Computed values

Crystal  Space group  System  Method  Remark  Result
gaseous MoO3  -  name: molybdenum trioxide  r2SCAN-D4//ωB97X-D3(BJ)  -  adiabatic ionization energy (AIE) 10.89 eV
PH adsorbate on IrSi(011) with Si termination, indexed with axes b < a < c  -  -  r2SCAN+rVV10//rev-vdW-DF2  the same calculation in rev-vdW-DF2 missed its lab check  formation energy (reference species: PH$_3$(g), H$_2$(g)) -1.37 eV
sodium–xenon neutral-atom pair in isolation  -  lowest-energy electronic solution found, classical scattering integral over the repulsive part of the pair potential, energy as E$_{CM}$  scalar-relativistic Hartree-Fock  not checked against measurements; the basis may hold a barely bound electron too tightly  momentum-transport cross section for collisions at 3000 eV 0.528 Å²
an isolated pair of neutral Hg atoms  -  lowest electronic state found, relative to the separate atoms  scalar-relativistic ωB97M-V  not checked against measurements  interaction potential at an internuclear distance of 0.45 Å 8308.1 eV; interaction potential at an internuclear distance of 0.5 Å 5783.3 eV; interaction potential at an internuclear distance of 0.6 Å 3046.5 eV; interaction potential at an internuclear distance of 0.7 Å 1726.2 eV; interaction potential at an internuclear distance of 0.8 Å 1021.1 eV; interaction potential at an internuclear distance of 0.9 Å 626.2 eV
one Ar atom on free-standing pristine monolayer h-BN  -  -  r2SCAN+rVV10  r2SCAN+rVV10 missed its lab check on the few such cases measured; bonds of the sheet break open  potential energy at the permeation saddle point relative to infinite gas–sheet separation 13.51 eV; permeation barrier from the physisorbed state 13.61 eV
clean (110) surface of tungsten  -  trichloro(cyclopentadienyl)hafnium adsorbed on a full inhibitor layer of butanethiol (bound by BuSH → C4H9* + S* + ½ H2; 2.7 per nm²), less one molecule per cell,, surface cell area 1.48 nm²  r2SCAN+rVV10  not checked against measurements  non-dissociative adsorption energy (negative if bound) -1.85 eV
4H-SiC  -  Zr$_\text{C}$, 4H, C(k) site, q = +2, off-center Zr, no phonon-carrier scattering, orientational average  r2SCAN + T-matrix and Boltzmann transport  this method missed its lab check on dopants that give free carriers; the defect's scattering is probably a little low  threshold defect concentration (10% decrease in lattice thermal conductivity κ$_{lat}$, 300 K) 1.5e+18 cm^-3; threshold defect concentration (50% decrease in lattice thermal conductivity κ$_{lat}$, 300 K) 2.1e+19 cm^-3
GaN in the P63mc structure containing 9.2×10²⁰ cadmium impurities per cubic centimeter on 2.08% of the gallium lattice positions  -  neutral dopants in a periodic supercell, undoped r2SCAN lattice parameters, without SOC  TASK on r2SCAN geometries  not checked against measurements  dopant-induced shift ΔE of the lowest-lying sublevel of the minority-spin valence-band edge -0.272 eV; spectral weight of the lowest-lying minority-spin level derived from the valence-band edge 23 %; shift of the second-lowest minority-spin VBM-derived level upon doping 0.165 eV; 2nd-lowest E$_v$ sublevel spectral weight (minority spin) 74 %
RuSi  Pm-3m  off-center H on the Si site  RPBE  not checked against measurements  formation energy above that of the most favorable H site, at the Ru-rich extreme where the formation energy of a native defect falls to zero 0.00 eV; formation energy above that of the most favorable H site, at the Si-rich extreme where the formation energy of a native defect falls to zero 1.19 eV; E$_f$ − E$_f$,min for H sites at mid-range chemical potentials 0.00 eV
MgAl$_2$Si$_2$  P-3m1  structure optimized with r2SCAN  HSE06  -  areal ballistic conductance for transport normal to the (0001) plane 0.0915 ×10¹⁵ S/m²; areal ballistic conductance for transport normal to the (10-10) plane 0.0723 ×10¹⁵ S/m²; areal ballistic conductance for transport normal to the (11-20) plane 0.0723 ×10¹⁵ S/m²; areal ballistic conductance for transport normal to the (10-11) plane 0.0794 ×10¹⁵ S/m²
amorphous SiO$_2$ surface with OH at an areal density of 4.1 nm⁻²  -  surface O atom (bonded to H and Si, and to Ga of the adsorbate; donating an H bond to O; 0.1 Å below the adsorbate-free surface's top heavy atom) beside intact adsorbed GaCl3, surface coverage 0.69 nm⁻²  r2SCAN ΔSCF on r2SCAN+rVV10 geometries  its lab check passed, but had no case like this; one small patch, and a learned potential made the glass; the surface is metastable, as it has a lower form  O 1s XPS binding energy referred to the vacuum level of the surface before adsorption and calibrated to a single measured peak 539.02 eV; O 1s binding energy shift relative to the substrate peak 0.81 eV; O 1s initial-state shift vs. the substrate line 0.84 eV; O 1s XPS shift due to final-state effects, measured from the substrate's own peak -0.03 eV
hydroxylated β-Ga2O3(010), with 5.8 terminal OH and 5.8 bridging OH per nm²  -  reaction O-H* + (O)2GaEt* → (O)3Ga* + C2H6 (later ligand exchange; following O-H* + GaEt3 → O-GaEt2* + C2H6 and then O-H* + O-GaEt2* → (O)2GaEt* + C2H6; the grafted Ga is bonded to two O and two OH of the surface), 1.37 nm² cell  transition-state theory on ωB97M-V//r2SCAN+rVV10  r2SCAN+rVV10 missed its lab check on barriers  log10(k/s⁻¹) at 100 °C -8.6; log10(k/s⁻¹) at 200 °C -4.0; log10(k/s⁻¹) at 300 °C -1.1; log10(k/s⁻¹) at 400 °C 1.0
a-SiCN:H (39 at.% H, Si$_{36}$N$_{22}$C$_{28}$H$_{54}$)  -  one NH3 molecule, lowest-energy interstitial site of one cell, centre 2.51 Å from the nearest pristine host atom, shortest nonbonded contact H···H 2.26 Å  PBE0-D3(BJ) on r2SCAN+rVV10 geometries  not checked against measurements; the glass is a bond-switching model  incorporation energy relative to the isolated gas species (negative if bound) -0.51 eV
Sb_6 cluster on the clean GaN(10-10) surface  -  most favorable adsorption geometry found, cluster unreacted with the surface  rev-vdW-DF2  the same calculation in r2SCAN+rVV10 missed its lab check; a larger cell may hold a lower, longer shape  energy gain per atom on clustering of isolated adatoms (positive if clustering is favourable) 0.94 eV; detachment energy of one atom to an isolated adatom 0.55 eV; cohesive energy per atom of the adsorbed cluster, including its bonding to the surface, vs. free atoms (positive = bound) 3.38 eV; splitting energy into 4-atom + 2-atom adsorbed clusters 0.11 eV; splitting energy into 3-atom + 3-atom adsorbed clusters 1.55 eV
monoclinic HfO$_2$(-111) hydroxylated to 2.3 bridged and 2.3 terminal OH groups/nm²  -  S atom (bonded to 3 O and C) of intact adsorbed MeSO3H, surface coverage 0.76 nm⁻²  PBEsol ΔSCF on r2SCAN+rVV10 geometries  not checked against measurements; at best metastable, as a reacted form is lower  S 2p3/2 core-electron binding energy shift (ΔCEBE) from S attached to 3 O and one C in gaseous MsOH 0.14 eV
ZrO$_2$ + 12.5 at.% Ga + 12.5 at.% Ta (cation basis), orthorhombic Pbca, antipolar  -  zero external stress, random alloy modelled by one Zr$_{24}$Ga$_4$Ta$_4$O$_{64}$ SQS  HSE06 on r2SCAN+rVV10 geometries  not checked against measurements  energy difference from the polar Pca2_1 phase, E − E(Pca2_1) 33.9 meV per formula unit
clean amorphous InGaZnO$_4$  -  O atom (bonded to C) of intact adsorbed CoCp(CO)2, surface coverage 0.86 nm⁻²  r2SCAN+rVV10  one small patch, and a learned potential made the glass; a bond of the surface opens  interatomic distance between bonded O and C atoms 1.15 angstrom; Δz above the uppermost heavy atom of the adsorbate-free surface 0.2 angstrom
NH$_3$-covered Si-terminated TiSi(210) surface (cell axes b < c < a)  -  supercell area of 0.97 nm²  harmonic free energies on RPBE//rev-vdW-DF2  not checked against measurements; rough, and ignores reactions  equilibrium θ under NH$_3$ (10 Pa, 200 °C) 0.0 per nm²; equilibrium θ under NH$_3$ (10 Pa, 300 °C) 0.0 per nm²; equilibrium θ under NH$_3$ (10 Pa, 400 °C) 0.0 per nm²
(111) twin boundary of TiSi$_2$ in its C54 structure  -  a < b < c  RPBE  not checked against measurements; the cut leaves faces that lie above the crystal's plain ones  work of separation, W$_{sep}$ 2.54 J/m2
Mo(CO)4 adsorbed on Mo(110)  -  -  rev-vdW-DF2  -  shortest Mo(adsorbate)–Mo(surface) bond length 2.54 angstrom; nearest surface Mo distance from adsorbate C 2.03 angstrom; nearest surface Mo distance from adsorbate O 2.06 angstrom; longest Mo–C bond in the adsorbed species 2.63 angstrom; longest C–O bond in the adsorbed species 1.35 angstrom; internal Mo-O bond length of the adsorbate 2.25 angstrom
clean (0001) surface of ruthenium  -  (cyclopentadienyl)tris(dimethylamido)hafnium adsorbed on a full inhibitor layer of acetic acid (bound by AcOH → C2H3O2* + ½ H2; 7.6 per nm²), less one molecule per cell,, 1.57 nm² periodic slab, gas held at 10 Pa  transition-state theory on optB88-vdW//r2SCAN+rVV10  not checked against measurements; with estimated vibrations  log10(equilibrium coverage) of the molecularly adsorbed species at 250 °C, as a fraction of sites and with reactions neglected -8.3
amorphous mixed oxide of indium, gallium and zinc in the atomic proportions 2:1:2  -  Ga atom (bonded to 4 O; 2.31 Å from the defect) at an O vacancy holding two H (charge +2; as one H on metal and a hydroxyl; the missing O was bonded to 2 In, 1 Ga and 1 Zn; nearest metals Zn at 1.9 Å, In at 2.2 Å, Ga at 2.4 Å, In at 2.6 Å and Zn at 3.2 Å)  r2SCAN  such values missed their lab check; a learned potential made the glass  ⁷¹Ga quadrupole coupling C_Q (eQV_zz/h) 9.1 MHz; EFG asymmetry parameter η 0.53
hydroxylated α-Al$_2$O$_3$(0001) slab bearing 15.3 bridging OH per square nanometer of surface  -  band of the bend of OH bonded to two Al (the 2nd highest in wavenumber of 3 such; one mode per cell) at the reacting site before the step O-H* + MoOCl4 → O-MoOCl3* + HCl, 1.4 nm² surface cell  r2SCAN+rVV10  not checked against measurements; less sure, as it couples to atoms that were held  I$_{IR}$ per cell (E ⊥ surface) 0.0 km/mol
an isolated pair of neutral H and La atoms  -  lowest electronic state found, the interaction energy over the bare nuclei's repulsion  scalar-relativistic r2SCAN  not checked against measurements; r2SCAN's free La atom has a configuration that isn't the lowest in CCSD(T)  screening function χ at an internuclear separation of 1.6 Å -0.00318